{"compound": "amorphous In-Ga-Zn-O (In:Ga:Zn = 1:3:6)", "system": "O atom (bonded to 4 Zn at 1.94 to 2.03 Å), no defects, quench #6", "method": "LAK on r²SCAN geometries", "remark": "such values missed their lab check; a learned potential made the glass", "NQCC C_Q for ¹⁷O [MHz]": -2.96}
{"compound": "(-111) face of monoclinic-phase HfO2 hydroxylated to 2.3 terminal and 2.3 bridging OH nm⁻² with 2.3 coadsorbed H2O nm⁻²", "system": "surface O atom (bonded to H and 3 Hf; 1.6 Å below the adsorbate-free surface's top heavy atom) beside reacted NF3 (split into FNO (with O from the slab, with no bond to the surface) and 2 × F (on Hf)), 0.76 nm⁻² coverage", "method": "PBEsol ΔSCF on r²SCAN+rVV10 geometries", "remark": "its lab check passed, but had no case like this; other products may be lower", "O 1s binding energy (referenced to the vacuum level of the adsorbate-free surface, calibrated to one measured line) [eV]": 536.66, "O 1s core-level shift with respect to the substrate line [eV]": 1.78}
{"compound": "pristine Cu(100)", "system": "O atom (bonded to C, and to 2 Cu of the surface; one of 2 alike) of intact adsorbed Mo(CO)6, 0.99 nm⁻² coverage", "method": "r²SCAN ΔSCF on r²SCAN+rVV10 geometries", "remark": "its lab check passed, but had no case like this; at best metastable, as a reacted form is lower", "O 1s core-level binding energy relative to E_F (calibrated against one experimental peak) [eV]": 531.30}
{"compound": "amorphous Ta2O5", "system": "one Kr atom, at one cell's lowest site, centred 2.81 Å from the nearest atom of the undisturbed glass, closest contact Kr to O 2.96 Å", "method": "PBE0-D3(BJ) on r²SCAN+rVV10 geometries", "remark": "not checked against measurements; a learned potential made the glass", "E_sol (vs. free gas, < 0 if bound) [eV]": 0.13}
{"compound": "Q³ α-cristobalite SiO2(101) surface (4.9 SiOH nm⁻²)", "system": "band of the antisymmetric deformation of CH3 bonded to N (12 modes per cell) at the reacting site after the step Zn-O-H* + Hf(NMe2)4 → Zn-O-Hf(NMe2)3* + HNMe2 (earlier: ZnMe2 binds at O-H and loses Me as CH4, then H2O replaces the grafted group's Me with OH, releasing CH4), slab model with a cell area of 1.6 nm²", "method": "DFT (PBEsol)", "remark": "such values missed their lab check in r2SCAN+rVV10; the product may have lower forms", "intensity-weighted band centre (harmonic) [cm⁻¹]": 1415}
{"compound": "bare Si(001)-2×1", "system": "band of the Ge-H stretch of GeH bonded to Ge and two Si (one mode per cell) at the reacting site after the step SiHCl3(g) → SiCl3* + H* (at the two atoms of one dimer (bare Ge and bare Ge)), slab model with a cell area of 2.4 nm²", "method": "rev-vdW-DF2", "remark": "the product may have lower forms", "harmonic wavenumber [cm⁻¹]": 1981}
{"compound": "pristine Al(111)", "system": "surface Al atom (bonded to 6 Al, and to Cl of the adsorbate; 0.4 Å above the adsorbate-free surface's top heavy atom) beside reacted Si2Cl6 (split into Cl5Si2 (on Al) and Cl (on Al)), 0.91 nm⁻² coverage", "method": "r²SCAN+rVV10", "remark": "other products may be lower", "minimum Al–Al bond length [Å]": 2.83, "longest Al–Al bond length [Å]": 2.87, "d(Al–Cl_ads) [Å]": 2.21}
{"compound": "protolytic elimination of HCl from SiHCl2I + HI to form SiHClI2 in the gas phase", "method": "ωB97X-D3(BJ)", "d(Si–I) of the new bond in the first product [Å]": 2.40, "Mayer's bond order for the new silicon-iodine bond in the first-listed product": 1.21, "net atomic charge of Si in the first product by Hirshfeld partitioning [e]": 0.25, "H-Cl bond length in the second product (bond formed by the reaction) [Å]": 1.28, "MBO of the newly formed H–Cl bond in product 2": 0.99}
{"compound": "amorphous In-Ga-Zn-O (In:Ga:Zn = 1:1:2)", "system": "Zn atom (with a share of the trapped electrons; neighbours O at 1.96, 1.96 and 2.19 Å; nearest metal Ga at 2.51 Å; 1.58 Å from the defect) at an O vacancy holding one H (charge -1; as H on metal; the missing O was bonded to 1 Ga and 2 Zn; nearest metals Zn at 1.6 Å, Ga at 1.7 Å, Zn at 2.1 Å, Zn at 3.2 Å and Ga at 3.3 Å)", "method": "LAK on r²SCAN geometries", "remark": "such values missed their lab check; a learned potential made the glass; it may ionize in a larger cell; metals trap two of the electrons, and in HSE06 such forms are almost never as stable as charge +1", "⁶⁷Zn NMR quadrupolar coupling parameter C_Q [MHz]": 21.8, "η (EFG)": 0.24}
{"compound": "glassy ZrF4", "system": "reaction Zr* + 4 F* + 3 Zn(C2H5)2(g) → Zr vacancy + ZrF(C2H5)3(g) + 3 ZnF(C2H5)(g) at a top Zr atom (originally bonded to 6 F), in-plane supercell area: 1.39 nm2", "method": "ωB97M-V//r²SCAN+rVV10", "remark": "r2SCAN+rVV10 missed its lab check on which materials etch; one site of one small amorphous model", "energy change of the overall reaction per etched atom [eV]": 6.71}
{"compound": "hydroxyl-terminated hexagonal La2O3(0001) with a surface OH density of 10.0 nm⁻²", "system": "C atom (in C4H10AlO; bonded to 3 H and Al) of the adsorbed product of the step O-H* + AlMe2(OiPr) → O-AlMe(OiPr)* + CH4, 0.83 nm⁻² coverage", "method": "r²SCAN on r²SCAN+rVV10 geometries", "remark": "one of several forms of this termination; the surface is metastable, as it has a lower form; the product may have lower forms", "ground-state Bader charge of C [e]": -0.70}
{"compound": "surface step Ru(acac)3* → Ru(acac)2* + acac* on a slab of Ru(10-15) carrying 1.2 preadsorbed acetylacetonate per nm²", "system": "1.69 nm² cell, acac: acetylacetonate", "method": "rev-vdW-DF2", "remark": "the barrier may be far too high, as the path may not begin at the reactant's lowest pose", "r(Ru···O) of the scissile bond in the transition structure [Å]": 2.74, "magnitude of the TS imaginary frequency with the slab atoms held fixed [cm⁻¹]": 110, "net QTAIM charge on the adsorbate in the transition state [e]": -1.62, "ΔZPE‡ (forward) [eV]": -0.06}
{"compound": "Nb_4 cluster on the bare buckled-dimer Ge(100) surface in its p(2×2) cell", "system": "putative global minimum, unreacted with the surface", "method": "HSE06+D3(BJ)//r²SCAN+rVV10", "remark": "the same calculation in r2SCAN+rVV10 missed its lab check; may include a change of the surface itself; an atom lies within the surface; the flat form isn't level", "energy released per atom when isolated adatoms aggregate into the cluster (positive if exothermic) [eV]": 0.57}
{"compound": "a-GaZnO (Ga:Zn = 2:1)", "system": "Zn atom (bonded to 4 O; 3.93 Å from the defect) at an O vacancy holding one H (charge +1; as H on metal; the missing O was bonded to 2 Ga and 1 Zn; nearest metals Zn at 1.9 Å, Ga at 2.0 Å, Ga at 2.5 Å, Ga at 3.1 Å and Ga at 3.2 Å)", "method": "r2SCAN meta-GGA", "remark": "not checked against measurements; a learned potential made the glass; without the cell's charged background, about 0.2 eV higher per unit of positive charge; with the core hole its sign may differ", "Zn 1s binding energy shift in the initial-state approximation, relative to the Zn mean in the pristine film [eV]": 0.36, "initial-state ΔBE(Zn 1s) vs. the same atom without the defect [eV]": 0.22}
{"compound": "wurtzite AlN", "space_group": "P63mc", "system": "Sc on Al's site next to Ti on Al's site, charge +1, atom: Sc with 4 N at 2.03 to 2.08 Å, part of the defect", "method": "PBEsol ΔSCF on r²SCAN geometries", "remark": "such values missed their lab check, which had only other elements", "Sc 2p core-level binding energy shift relative to substitutional Sc on the Al site in charge state 0 [eV]": 0.60}
{"compound": "W_Te in free-standing monolayer 2H-MoTe2", "method": "r²SCAN+rVV10+SOC", "remark": "such values missed their lab check", "charge-state transition level (0/1-) referenced to the VBM [eV]": 0.77, "charge-state transition level (0/1-) under the CBM [eV]": 0.27, "(0/-1) charge transition level relative to the vacuum level [eV]": -4.17, "charge-state transition level (1-/2-) referenced to the VBM [eV]": 1.55, "charge-state transition level (1-/2-) under the CBM [eV]": -0.51, "(-1/-2) charge transition level relative to the vacuum level [eV]": -3.40}
{"compound": "Zr(NEtMe)4 adsorbed on bare InP(110)", "system": "coverage 0.51 × 10¹⁴ cm⁻², molecular state", "method": "r²SCAN+rVV10", "Q_Bader(adsorbate), net [e]": 0.10, "adsorbate-induced shift of the vacuum level [eV]": -0.92}
{"compound": "zinc blende SiGe", "system": "boron–vacancy complex (B_Ge–V_Ge), ordered compound, not a random alloy, M_tot(q = 0) = 1 μB, M_tot(q = -1) = 0 μB", "method": "r2SCAN meta-GGA", "remark": "the same atoms are lower as another defect; the spin is unsure; a lower electronic state was found; the carrier changes its orbital on the way; from an extrapolated curve; such barriers missed their lab check, and real ones can be far lower", "classical activation energy for hole capture at charge -1, from the CC diagram [eV]": 0.00, "hole capture barrier from Marcus theory (initial charge state -1) [eV]": 0.00}
{"compound": "aqueous-phase reaction of HF2⁻ and NH4⁺ with the silicon cluster model Si(SiH3)2F-SiH3 that breaks the Si–Si bond", "system": "3 additional explicit water molecules, 1 M preassociated etchant, associative pathway", "method": "ωB97M-V/SMD//B3LYP-D4", "remark": "this method missed its lab check", "gas-phase electronic term ΔE‡_gas of the Gibbs energy of activation at 25 °C [kJ mol⁻¹]": 42.8, "contribution of implicit solvation to the free energy of activation at 25 °C [kJ mol⁻¹]": -8.4, "ZPE part of the Gibbs barrier (25 °C) [kJ mol⁻¹]": -3.1, "thermal enthalpy contribution to the Gibbs free energy of activation at 25 °C [kJ mol⁻¹]": -0.4, "−TΔS‡ at 25 °C [kJ mol⁻¹]": 55.4}
{"compound": "HI adsorbed on Mo(110) precovered with 1.1 PhMe per nm²", "system": "1.75 nm² cell", "method": "RPBE//rev-vdW-DF2", "remark": "the same calculation in rev-vdW-DF2 missed its lab check on clean surfaces; an adsorbed state may be short-lived; the clean surface's cell may differ in width", "change in adsorption energy relative to the clean surface (positive = weaker binding) [eV]": 0.11}
{"compound": "alpha-quartz germanium dioxide", "system": "hafnium–silicon complex (Hf_Ge–Si_Ge), charge +1, spin 1/2, about C1 symmetry, nucleus: Ge with 4 O at 1.73 to 1.76 Å, 3.48 Å from the atom with the most spin", "method": "DD-PBE0 on HSE06 geometries", "remark": "HSE06, which gave the structure, may spread the hole too far", "germanium-73 quadrupole coupling constant (QCC) [MHz]": -27.6, "site spin magnetisation (Voronoi-cell integration) [electrons]": -0.002}
{"compound": "C2H5 adsorbed on Rh(111) already carrying 3.0 CH2CHCH2 adsorbates per square nanometre", "system": "periodic surface cell of 1.01 square nanometres", "method": "r²SCAN+rVV10//rev-vdW-DF2", "remark": "the same calculation in rev-vdW-DF2 missed its lab check on clean surfaces; the slab's lower magnetic state isn't used", "ΔE_form (ref. CH4(g) and H2(g)) [eV]": 1.05, "change in adsorption energy relative to the clean surface (positive = weaker binding) [eV]": 0.11}
{"compound": "tantalum phosphide", "space_group": "I4_1md", "system": "free-standing 1.14 nm thick (001) film, 8 atomic layers thick, inequivalent surfaces, Ta-terminated top covered by an ordered nitrogen overlayer at 9 atoms nm⁻²", "method": "RPBE on rescaled r²SCAN geometries", "remark": "this method missed its lab check on elements' work functions", "mean work function φ (upper and lower surfaces) [eV]": 6.04}
{"compound": "bare WC(0001), ending in W", "system": "ordered monolayer of the amine C10H6F17N (R-NH2 → RNH2*, R = 1H,1H,2H,2H-perfluorodecyl)", "method": "r²SCAN+rVV10 on rev-vdW-DF2 geometries", "remark": "this kind of calculation missed its lab check", "most favourable monolayer density in terms of energy per molecule (of 2.28, 2.73 and 3.42) [molecules/nm²]": 3.42}